First-principles data

Calculations on PdCo6Sn4 (P3m1) with PBEsol yield a density of 9.628 g/cm³, an average nearest-neighbor distance of 2.489 angstrom, an a of 4.199 angstrom, a cell length c of 10.56 angstrom and an avg. 1NN shell distance (Co site) of 2.734 angstrom.
Calculations on monoclinic AgSnAs (C2) with r2SCAN yield a density of 6.611 g/cm³, an average nearest-neighbor distance of 2.558 angstrom, an a of 7.593 angstrom, a b-axis lattice constant of 6.661 angstrom, a cell length c of 6.760 angstrom and a cell angle beta (conventional cell) of 117.6 °.
With PBEsol, we obtain for triclinic Y₂Au₂ZnHg₂ (P-1) (ordered, space group P-1, 75% unlike pairs) a density of 11.75 g/cm³, an average nearest-neighbor distance of 2.743 angstrom, an a of 5.417 angstrom, a b-axis lattice constant of 7.548 angstrom and a cell length c of 8.212 angstrom.
Calculations on NbGa2O4 (Imma) with r2SCAN yield a density of 6.251 g/cm³, an average nearest-neighbor distance of 1.977 angstrom, an a of 5.587 angstrom, a b-axis lattice constant of 6.349 angstrom, a cell length c of 8.879 angstrom and a mean distance d_avg of the 6 nearest atoms from the Nb site of 2.178 angstrom.
Calculations on Hg2Cd3S4Te (R3m) with r2SCAN yield a density of 6.013 g/cm³, an average nearest-neighbor distance of 2.577 angstrom, an a of 4.263 angstrom, a cell length c of 52.34 angstrom and a mean distance d_avg of the 4 nearest atoms from the Hg site of 2.684 angstrom.
Calculations on trigonal TiNb₃SSe₇ (P3m1) with r²SCAN+D3(BJ) yield a density of 5.857 g/cm³, an average nearest-neighbor distance of 2.564 angstrom, an a of 3.483 angstrom, a cell length c of 24.60 angstrom and a mean distance d_avg of the 6 nearest atoms from the Nb site of 2.581 angstrom.
With PBEsol, we obtain for orthorhombic VCo₂ (Immm) a density of 8.583 g/cm³, an average nearest-neighbor distance of 2.465 angstrom, an a of 2.495 angstrom, a b-axis lattice constant of 3.466 angstrom, a cell length c of 7.554 angstrom and a mean distance d_avg of the 12 nearest atoms from the Co site of 2.486 angstrom.
With r2SCAN, we obtain for tetragonal W₂VO₆ (P4₂/mnm) a density of 8.804 g/cm³, an average nearest-neighbor distance of 1.929 angstrom, an a of 4.764 angstrom, a cell length c of 8.554 angstrom and a mean distance d_avg of the 6 nearest atoms from the W site of 1.997 angstrom.
In the lab, H2FeO2 (P-3m1) shows a density of 3.4 g/cm³ (given as specific gravity). Calculations on H2FeO2 (C2/m) with rev-vdW-DF2 (remark: not the ground state) yield a density of 3.651 g/cm³, an average nearest-neighbor distance of 1.210 angstrom, an a of 5.681 angstrom, a b-axis lattice constant of 3.206 angstrom, a cell length c of 4.488 angstrom and a cell angle beta (conventional cell) of 90.75 °.
Calculations on tetragonal Ba₂CdO₃ (I4/mmm) with r2SCAN yield a density of 6.362 g/cm³, an average nearest-neighbor distance of 2.329 angstrom, an a of 3.830 angstrom, a cell length c of 15.48 angstrom and a mean distance d_avg of the 6 nearest atoms from the Ba site of 2.726 angstrom.
With PBEsol, we obtain for monoclinic Au₂HgGeTe₂S₂ (C2) a density of 7.868 g/cm³, an average nearest-neighbor distance of 2.472 angstrom, an a of 8.425 angstrom, a b-axis lattice constant of 11.70 angstrom, a cell length c of 5.530 angstrom and a cell angle beta (conventional cell) of 130.2 °.
With PBEsol, we obtain for orthorhombic Ga₂TeSe (Ima2) a density of 5.905 g/cm³, an average nearest-neighbor distance of 2.677 angstrom, an a of 6.367 angstrom, a b-axis lattice constant of 7.809 angstrom, a cell length c of 7.827 angstrom and an avg. 1NN shell distance (Ga site) of 3.059 angstrom.